Computed values

| compound | space group | theory | result |
|---|---|---|---|
| BaTm₆Ge₇O₂₄ | P2₁/m | DFT-r2SCAN | electron mass (at 6° from the normal to the bc plane) 0.44 m_e; electron mass (along b) 0.45 m_e; electron mass (at 6° from c) 0.48 m_e |
| ordered Zr₂In₀.₅Ga₀.₅N | P-6m2 | DFT-r2SCAN | quadrupole coupling size (Ga) 65.1 MHz; highest NQR line (Ga) 32.5 MHz; field gradient Vzz (N) -0.15 ×10²¹ V/m²; field gradient's asymmetry (N) 0.00; quadrupole coupling size (N) 0.073 MHz; highest NQR line (N) 0.055 MHz |